Computed values

formula	space group	case	functional	result	observed
Sb2Se3	Pnma	substitutional As impurity at the Se site (AsSe) (2-fold site), 1 of 24 replaced	PBE+D3(BJ)	length of lattice vector a 11.74 Å; b-axis length 3.974 Å; c-axis lattice parameter 11.24 Å; average nearest-neighbor distance at the 2-coordinate dopant site 2.721 Å; relative change in volume per atom -0.411 %	-
SnSiO4	P21	-	GGA-PBEsol	length of lattice vector a 7.505 Å; b-axis length 7.481 Å; c-axis lattice parameter 7.509 Å; interaxial angle β in the conventional cell 90.07 °	-
Pb2ZrHfO6	Pmm2	-	GGA-PBEsol	length of lattice vector a 4.111 Å; b-axis length 8.223 Å; c-axis lattice parameter 4.218 Å; theoretical density 9.086 g cm⁻³; average nearest-neighbour interatomic distance 2.131 Å; average distance from Hf to its 5 nearest neighbors 2.058 Å	-
CoGe	Pm-3m	-	GGA-PBEsol	length of lattice vector a 2.883 Å; theoretical density 9.120 g cm⁻³; average nearest-neighbour interatomic distance 2.496 Å; shortest interatomic distance d_min 2.496 Å	CoGe (Ni3Sn4 type, C2/m): density = 8.24 g/cm³ (pycnometric)
MgGaAlO4	Imma	-	GGA-PBEsol	length of lattice vector a 5.781 Å; b-axis length 5.858 Å; c-axis lattice parameter 8.255 Å	-
Hg$_{3}$Zn$_{3}$Se$_{3}$Te$_{2}$S	#157	B at the Zn position, substituted fraction x = 1/9	r²SCAN	length of lattice vector a 7.276 Å; c-axis lattice parameter 7.021 Å; average nearest-neighbor distance at the 4-coordinate dopant site 2.209 Å; relative change in volume per atom -1.273 %	-
YScInN3	P3m1	substitutional Ba impurity at the Y site (BaY) (site 1 of 2), 1 of 6 replaced	GGA-PBEsol	length of lattice vector a 3.346 Å; c-axis lattice parameter 16.04 Å; average nearest-neighbor distance at the 6-coordinate dopant site 2.564 Å; relative change in volume per atom 2.495 %	-
GeBi2Se2Te2	R3m	-	rev-vdW-DF2	length of lattice vector a 4.225 Å; c-axis lattice parameter 40.42 Å	-
2H-SnS2	P-3m1	Sb substituting for Sn, 1 in 9	PBE+D3(BJ)	length of lattice vector a 3.669 Å; c-axis lattice parameter 5.777 Å; average nearest-neighbor distance at the 6-coordinate dopant site 2.630 Å; relative change in volume per atom 0.124 %	-
AlB5N6	R3	-	GGA-PBEsol	length of lattice vector a 4.592 Å; c-axis lattice parameter 12.97 Å	-
InAlN2	Pmn21	-	GGA-PBE	length of lattice vector a 3.323 Å; b-axis length 5.899 Å; c-axis lattice parameter 5.337 Å	-
Mg4Ag3Au	Im-3m	Sn substituting for Mg, 1 in 16	r²SCAN	length of lattice vector a 6.605 Å; average nearest-neighbor distance at the 8-coordinate dopant site 2.923 Å; relative change in volume per atom 1.052 %	-
Bi3V3N8	Pm	Hf substituting for V (site 3 of 3), 1 in 6	GGA-PBE	length of lattice vector a 7.897 Å; b-axis length 3.442 Å; c-axis lattice parameter 9.295 Å; average nearest-neighbor distance at the 4-coordinate dopant site 2.047 Å; relative change in volume per atom 1.124 %	-
TiGeSi	-	(001)-oriented film, ≈9-Å-thick layer, indices in the ordered crystal's lattice basis	GGA-PBEsol	length of lattice vector a 4.839 Å; b-axis length 4.839 Å; average nearest-neighbour interatomic distance 2.526 Å; vertical distance between the top and bottom atoms 6.822 Å	-
Na2HPO4	P21	substitutional N impurity at the O site (NO) (site 4 of 4), 1 of 16 replaced	r²SCAN	length of lattice vector a 5.424 Å; b-axis length 6.801 Å; c-axis lattice parameter 5.421 Å; mean separation between the doped site and its nearest neighbour (NN) 1.602 Å; relative change in volume per atom 1.195 %	-
TiSiO4	Pmn21	As substituting for O (next to 1 Si and 2 Ti), 6.25% As	GGA-PBE	length of lattice vector a 2.825 Å; b-axis length 9.465 Å; c-axis lattice parameter 4.475 Å; average nearest-neighbor distance at the 3-coordinate dopant site 2.265 Å; relative change in volume per atom 5.988 %	-
RuRh	P-6m2	-	GGA-PBEsol	length of lattice vector a 2.693 Å; c-axis lattice parameter 4.285 Å; theoretical density 12.58 g cm⁻³; average nearest-neighbour interatomic distance 2.647 Å; shortest interatomic distance d_min 2.647 Å	-
MgZn4O5	Cm	-	GGA-PBE	length of lattice vector a 10.83 Å; b-axis length 3.273 Å; c-axis lattice parameter 7.995 Å	-
anti-CdI2-type Ti2O	P-3m1	V substituting for Ti, 25% V	GGA-PBE	length of lattice vector a 2.946 Å; c-axis lattice parameter 4.752 Å; average nearest-neighbor distance at the 3-coordinate dopant site 2.081 Å; relative change in volume per atom -3.408 %	-
Ba2ZrNbO6	Fm-3m	-	GGA-PBE	length of lattice vector a 8.356 Å	-
Ag5CuSn2	Pm	-	r²SCAN	length of lattice vector a 5.068 Å; b-axis length 4.727 Å; c-axis lattice parameter 6.036 Å; interaxial angle β in the conventional cell 90.19 °	-
Ge5SiN8	Pm	Sb substituting for Ge (site 1 of 5), 1 in 10	GGA-PBE	length of lattice vector a 8.201 Å; b-axis length 3.122 Å; c-axis lattice parameter 8.076 Å; average nearest-neighbor distance at the 4-coordinate dopant site 2.050 Å; relative change in volume per atom 3.612 %	-
Cu2Sb	P4/nmm	Ni substituting for Cu (9-fold site), 1 in 16	GGA-PBEsol	length of lattice vector a 3.925 Å; c-axis lattice parameter 6.072 Å; average nearest-neighbor distance at the 9-coordinate dopant site 2.631 Å; relative change in volume per atom -0.863 %	-
W2Mo3N5	P-6m2	-	GGA-PBEsol	length of lattice vector a 2.845 Å; c-axis lattice parameter 14.27 Å	-